Calculations on a freestanding HfO$_{2}$ membrane with (011) faces and 8 cation layers, derived from the polar oIII polymorph (Pca2_1) (c as the polar axis, 3 O removed from each side per 37 Å² cell, 2 F added for every O removed) with r2SCAN+rVV10 (remark: not checked against measurements; includes the effect of the field from its faces' net charge) yield an excess stress per surface in the direction of the 5.22 Å cell edge (positive values tensile) of -1.58 N/m, an excess stress per surface transverse to the 5.22 Å cell edge (positive values tensile) of -1.97 N/m and an absolute in-plane excess shear stress per surface parallel to the 5.22 Å cell edge of 0.93 N/m.